1. hydroxyl-covered monoclinic HfO₂(001) with a bridging OH density of 7.6 × 10¹⁴ cm⁻², C atom (bonded to 2 O, and to O of the surface) of intact adsorbed CO2, adsorbate coverage of 0.95 per nm²: PBEsol ΔSCF on r2SCAN+rVV10 geometries (remark: its lab check passed, but had no case like this; a bond of the surface opens) C 1s BE (vs. E_vac of the adsorbate-free surface, one-point calibration to experiment) 294.05 eV
2. clean Pd(111) surface, C atom (in C6H5CoO; bonded to H, 2 C and Co; one of 5 alike) of the adsorbed product of the step CoCp(CO)2 → Co(C5H5)(CO)* + CO*, adsorbate coverage of 0.95 per nm²: PBEsol ΔSCF on r2SCAN+rVV10 geometries (remark: its lab check passed, but had no case like this; may be in another magnetic state; the product may have lower forms) BE(C 1s) relative to the Fermi edge with single-line experimental calibration 284.11 eV
3. O-precovered Ru(0001) (0.25 ML, hcp sites, 2×2), C atom (in C13H17HfO; bonded to 3 H and C; 1.7 Å above the adsorbate-free surface's top heavy atom) of reacted Hf(MeCp)2Me(OMe) (split into C13H17HfO (on O) and CH3 (on Ru)), adsorbate coverage of 0.57 per nm²: RPBE ΔSCF on r2SCAN+rVV10 geometries (remark: its lab check passed, but had no case like this; other products may be lower) BE(C 1s) relative to the Fermi edge with single-line experimental calibration 284.50 eV
4. clean Mo(110) surface, C atom (bonded to H, 2 C and Ru, and to Mo of the surface) of intact adsorbed RuCp2, adsorbate coverage of 0.89 per nm²: RPBE ΔSCF on r2SCAN+rVV10 geometries (remark: its lab check passed, but had no case like this; partly dissociated, with a bond stretched by over 18%) BE(C 1s) relative to the Fermi edge with single-line experimental calibration 284.41 eV
5. (2×1)-reconstructed Si(100) surface with one Si–OH and one Si–H per dimer, all Si–OH on the same side of the row, C atom (in a molecule with no bond to the surface; bonded to 2 H, C and S) of intact adsorbed HexSH, adsorbate coverage of 0.85 per nm²: PBEsol ΔSCF on r2SCAN+rVV10 geometries (remark: its lab check passed, but had no case like this; the surface is metastable, as it has a lower form) C 1s BE (vs. E_vac of the adsorbate-free surface, one-point calibration to experiment) 290.17 eV
6. clean (0001) face of Al₂O₃ in the alpha phase, C atom (bonded to H and C, and to O of the surface) of intact adsorbed C2H2, adsorbate coverage of 0.73 per nm²: PBEsol ΔSCF on r2SCAN+rVV10 geometries C 1s BE (vs. E_vac of the adsorbate-free surface, one-point calibration to experiment) 290.67 eV
7. hydroxylated bixbyite In2O3(111), with 3.4 bridging OH per nm², C atom (in C8H25HfN4; bonded to 3 H and N; one of 8 alike) of reacted Hf(NMe2)4 (turned into C8H25HfN4 (with H from the slab, on In and O)), coverage 0.56 per nm²: r2SCAN ΔSCF on r2SCAN+rVV10 geometries (remark: its lab check passed, but had no case like this; other products may be lower) C 1s BE (vs. E_vac of the adsorbate-free surface, one-point calibration to experiment) 289.81 eV
8. clean Si₀.₅Ge₀.₅(100)-p(2×2) with buckled dimers, C atom (in C4H10Ga; bonded to 3 H and C; one of 2 alike) of reacted GaEt3 (split into C4H10Ga (on Ge) and C2H5 (on Si)), adsorbate coverage of 0.82 per nm²: PBEsol ΔSCF on r2SCAN+rVV10 geometries (remark: its lab check passed, but had no case like this; one random arrangement of the alloy; other products may be lower) C 1s BE (vs. E_vac of the adsorbate-free surface, one-point calibration to experiment) 289.42 eV
9. dried amorphous SiO2, with strained, exposed Si and 1.4 free OH per nm², C atom (bonded to O and Co; one of 2 alike) of intact adsorbed CoCp(CO)2, coverage 0.69 per nm²: PBEsol ΔSCF on r2SCAN+rVV10 geometries (remark: its lab check passed, but had no case like this; one small patch, and a learned potential made the glass; the surface is metastable, as it has a lower form; at best metastable, as a reacted form is lower; less sure, as electrons probably drifted into a level that the hole pulls down) C 1s BE (vs. E_vac of the adsorbate-free surface, one-point calibration to experiment) 293.93 eV
10. bare rutile TiO2(110), C atom (in C2H6Al; bonded to 3 H and Al; C-Al 1.95 Å) of the adsorbed product of the step AlMe3 → AlMe2* + Me*, coverage 0.87 per nm²: HSE06 ΔSCF on r2SCAN+rVV10 geometries (remark: its lab check passed, but had no case like this; the product may have lower forms) C 1s BE (vs. E_vac of the adsorbate-free surface, one-point calibration to experiment) 288.49 eV
11. clean Cu(111) surface, C atom (bonded to H and 2 C, and to Cu of the surface; one of 2 alike) of intact adsorbed tricarbonyl(1,3-cyclohexadiene)ruthenium, adsorbate coverage of 1.14 per nm²: PBEsol ΔSCF on r2SCAN+rVV10 geometries (remark: its lab check passed, but had no case like this; partly dissociated, with a bond stretched by over 18%; at best metastable, as a reacted form is lower) BE(C 1s) relative to the Fermi edge with single-line experimental calibration 283.83 eV
12. clean CoSi₂(111) with the surface stacking sequence Si/Co/Si, C atom (bonded to H, 2 C and Hf) of intact adsorbed HfCp(NMe2)3, adsorbate coverage of 0.91 per nm²: PBEsol ΔSCF on r2SCAN+rVV10 geometries (remark: its lab check passed, but had no case like this; partly dissociated, with a bond stretched by over 18%; the hole is probably overscreened in this small cell; a charge-transfer final state, so the main line may lie higher) BE(C 1s) relative to the Fermi edge with single-line experimental calibration 284.19 eV